Calculations on the gas-phase reaction Si(vinyl)F3 → SiHF3 + C2H2 with ωB97M-V//PBE0-D3(BJ) (remark: not checked against measurements) yield a Δ‡H at 298 K (one step) of 374.9 kJ mol⁻¹, a Gibbs free energy of activation at 298 K and 1 bar (one step) of 377 kJ mol⁻¹, a Gibbs free energy of activation at 500 K and 1 bar (one step) of 377 kJ mol⁻¹ and a Gibbs free energy of activation at 700 K and 1 bar (one step) of 377 kJ mol⁻¹.
With r²SCAN, we obtain for a freestanding 0.46 nm (111) film of Mo$_{3}$Al (Pm$\bar{3}$n, no. 223) (conduction along [10$\bar{1}$] at 300 K, 7 layers of atoms, each face ending in aluminum) (remark: not checked against measurements) a conductance per unit width in the ballistic limit of 2.40 G₀/nm, a G$_{ballistic}$/A of 0.400 ×10¹⁵ S/m², a conductance per unit cross section relative to bulk in the ballistic limit of 0.805 and a fraction of bulk conductivity at the same constant scattering time of 0.314.
Calculations on the reaction [C11H19O2]* + Mo(CO)6 → [C11H19O2]Mo(CO)5* + CO at a full inhibitor layer of 2,2,6,6-tetramethyl-3,5-heptanedione (enol) (bound by Hthd + OH* → C11H19O2* + H2O; 1.8 per nm²), less one molecule per cell, on amorphous Al2O3 with 7.2 OH per nm² (1.11 nm² cell, gas at 10 Pa) with transition-state theory on optB88-vdW//r2SCAN+rVV10 (remark: not checked against measurements; one patch of a glass that a learned potential made; the slab has a lower form; with estimated vibrations) yield a log10 of the surface reaction rate constant relative to the adsorbed state, k in s⁻¹, T = 250 °C of -5.7.
With transition-state theory on r2SCAN+rVV10, we obtain for diethylzinc adsorbed on a full inhibitor layer of (dimethylamino)trimethylsilane (bound by SiMe3(NMe2) + H* → SiC3H9* + C2H7N; 2.8 per nm²) on amorphous SiO2 with 4.1 OH per nm² (1.45 nm² cell) (remark: not checked against measurements; one patch of a glass that a learned potential made; the slab has a lower form; with estimated vibrations) an Arrhenius parameter E$_{a}$ of molecular desorption at 250 °C of 0.46 eV, a log10 of the frequency factor for molecular desorption in s⁻¹ at 250 °C of 17.0, a lg(k$_{des}$/s⁻¹), molecular desorption, T = 150 °C of 11.4 and a lg(k$_{des}$/s⁻¹), molecular desorption, T = 250 °C of 12.5.
With HSE06 ΔSCF on r2SCAN geometries, we obtain for an O atom (neighbours Ga at 1.85 Å (which has 5 O), Ga at 1.88 Å (4 O), Ga at 1.90 Å (4 O); 2.42 Å from the defect) at an O vacancy holding one H (charge -1; as H on metal; the missing O was bonded to 4 Ga; nearest metals Ga at 1.9 Å, Ga at 2.1 Å, Ga at 2.2 Å, Ga at 2.3 Å and Ga at 3.2 Å) in Ga$_{2}$O$_{3}$ in the amorphous phase (remark: not checked against measurements; a learned potential made the glass; metals trap two of the electrons, and in HSE06 such forms are almost never as stable as charge +1; without the cell's charged background, about 0.2 eV higher per unit of positive charge) an O 1s binding energy relative to the average for oxygen in the defect-free film of 0.53 eV.
Calculations on Y-substituted polar orthorhombic Hf$_{0.5}$Zr$_{0.5}$O$_{2}$ with Y on 6.25% of cation sites, having compensating vacancies on 1.56% and uncompensated vacancies on 1.56% of its O sites (fully relaxed, one Hf$_{15}$Zr$_{15}$Y$_{2}$O$_{62}$ SQS, lowest unconstrained polarization switching pathway found for 32 f.u.) with r2SCAN+rVV10 yield a volume per cation at the transition state of 33.77 Å3 and a computed VBM–CBM gap (at the transition state) of 1.6 eV.
Calculations on randomly placed W vacancies in Al5W (P6322) (6.2 per 100 lattice sites, or 38% of the W sites) with PBEsol yield a root mean square deviation (RMSD) of atomic positions from the lattice sites of 0.06 angstrom and a largest principal strain against the perfect crystal at equal volume (in any cell, uncertain by up to 2 points) of 1.2 %.
Calculations on the second intermediate in the aqueous cleavage of the Si-Si bond of SiH(OH)-Si on an edge of a ten-atom cage cut from silicon and capped with H, as on a (100) face (a cluster model of silicon) by OH⁻ (3 further explicit waters, etchant at 1 mol/L, associative path; at this point: with the bond broken and a new group on the center) with B3LYP-D4/C-PCM yield an interatomic distance r(Si-Si) for the bond to the departing group of 4.359 angstrom.
Calculations on the aq. reaction producing H$_{2}$ + Ge(OH)$_{2}$(GeH$_{3}$)$_{2}$ from H$_{2}$O + GeH(OH)(GeH$_{3}$)$_{2}$ (1 mol dm⁻³ in pure water, undissociated forms, no explicit solvent) with ωB97M-V/SMD//B3LYP-D4 (remark: checked against only a few measurements) yield a ΔG at 25 °C of -18.6 kJ mol⁻¹ and a ΔE$_{elec}$ of reaction of -5.8 kJ mol⁻¹.
With optB88-vdW//rev-vdW-DF2, we obtain for the reaction SiCl4* → SiCl3* + Cl* on Si-terminated PtSi(011) (axes b < a < c) (remark: not checked against measurements) a ΔE$_{r}$ (each adsorbed species calculated separately) of -1.45 eV.
Calculations on randomly located titanium vacancy defects (V_Ti) in trititanium aluminide (P6$_{3}$/mmc, no. 194) (8% of Ti sites, equivalent to 6.2 per 100 total lattice sites) with PBEsol yield a root mean square deviation (RMSD) of atomic positions from the lattice sites of 0.10 angstrom and a largest principal strain against the perfect crystal at equal volume (in any cell, uncertain by up to 2 points) of 1.1 %.
With scalar-relativistic r2SCAN, we obtain for an isolated pair of neutral Si and Cl atoms (lowest electronic state found, spin-unrestricted) a ⟨S²⟩(R = 0.4 Å) of 3.76, a ⟨S²⟩(R = 0.45 Å) of 3.76, a ⟨S²⟩(R = 0.5 Å) of 3.76, a ⟨S²⟩(R = 0.6 Å) of 0.75, a ⟨S²⟩(R = 0.7 Å) of 0.75 and a ⟨S²⟩(R = 0.8 Å) of 0.75.